1. LiAu3In (Cm): the RPA on formation and cohesion (on r2SCAN's orbitals) (remark: from fcc In) RPA formation energy -0.34 eV atom⁻¹
2. MnP-type NiGe: the RPA on formation and cohesion (on r2SCAN's orbitals) RPA formation energy -0.24 eV atom⁻¹, cohesive energy in the random-phase approximation 4.30 eV atom⁻¹
3. MnFeSi2 (P21): the RPA on formation and cohesion (on r2SCAN's orbitals) (remark: from α-Mn) RPA formation energy -0.304 eV atom⁻¹
4. La3GaO6 (Cmc21): the RPA on formation and cohesion (on r2SCAN's orbitals) RPA formation energy -3.30 eV atom⁻¹
5. Ti3Mo3B4 (Amm2): the RPA on formation and cohesion (on r2SCAN's orbitals) (remark: from hcp Ti) RPA formation energy -0.67 eV atom⁻¹
6. SrPdSb (Pnma): the RPA on formation and cohesion (on r2SCAN's orbitals) RPA formation energy -0.96 eV atom⁻¹, cohesive energy in the random-phase approximation 3.58 eV atom⁻¹
7. Ca2Pt3O8 (R-3m): the RPA on formation and cohesion (on r2SCAN's orbitals) RPA formation energy -1.49 eV atom⁻¹, cohesive energy in the random-phase approximation 4.53 eV atom⁻¹
8. tetragonal KN3 (I4/mcm): the RPA on formation and cohesion (on r2SCAN's orbitals) RPA formation energy -0.02 eV atom⁻¹ [observed: formation enthalpy = -1.4 kJ/mol, or -0.00363 eV/atom (298 K)]
9. K2NiF4-type Sr2CoO4: the RPA on formation and cohesion (on r2SCAN's orbitals) (remark: from ferromagnetic hcp Co) RPA formation energy -2.239 eV atom⁻¹
10. L21 Co2NbAl: the RPA on formation and cohesion (on r2SCAN's orbitals) (remark: from ferromagnetic hcp Co) RPA formation energy -0.356 eV atom⁻¹
11. WC-type VN: the RPA on formation and cohesion (on r2SCAN's orbitals) RPA formation energy -1.179 eV atom⁻¹ [observed: VN (Fm-3m): formation enthalpy = -217 kJ/mol, or -1.12 eV/atom (298 K)]
12. ZrNi2Al5 (I4/mmm): the RPA on formation and cohesion (on r2SCAN's orbitals) (remark: from hcp Zr) RPA formation energy -0.591 eV atom⁻¹